DFT results

intermetallic WCu2Ni (Pmmm, No. 47) by DFT-LDA => formation energy 0.2 eV atom⁻¹
Hg2Sn4Se5Te (P3m1) by hybrid DFT (HSE06) (remark: doubtful: it includes the strain energy of another functional's geometry) => formation energy -0.3 eV atom⁻¹
PtAl3 (Cmcm) by hybrid DFT (HSE06) => formation energy -0.6 eV atom⁻¹
NbTi3N4 (Pmmm) by PBEsol+SOC (remark: doubtful: it includes the strain energy of another functional's geometry) => formation energy -1.7 eV atom⁻¹
indium aluminum arsenide (In3AlAs4) (Pmm2, No. 25) by DFT (r2SCAN) => formation energy -0.4 eV atom⁻¹
NaBrCl2 (R-3m, No. 166) by DFT (PBEsol) => formation energy -0.9 eV atom⁻¹
intermetallic Y6Zn2AlIn3 (I4mm, No. 107) by DFT (r2SCAN) => formation energy -0.5 eV atom⁻¹
HfIn2Ga (I-4m2) by OFR2 => formation energy -0.2 eV atom⁻¹
In2Ga4AlAsSb6 (Cm, No. 8) by DFT (PBEsol) => formation energy -0.1 eV atom⁻¹
Mg2Ga (P-62m) by hybrid DFT (HSE06) (remark: doubtful: it includes the strain energy of another functional's geometry) => formation energy -0.2 eV atom⁻¹ [experiment: Mg2Ga (P-62c): formation enthalpy -35.1 kJ/mol, or -0.12126 eV/atom (referred to solid Mg and solid Ga)]
tin tungsten molybdenum sulfide (SnWMoS6) (Cm, No. 8) by optB88-vdW => formation energy -0.7 eV atom⁻¹
copper silicide (Cu7Si) (Fm-3m, No. 225) by vdW-DF-cx => formation energy -0.1 eV atom⁻¹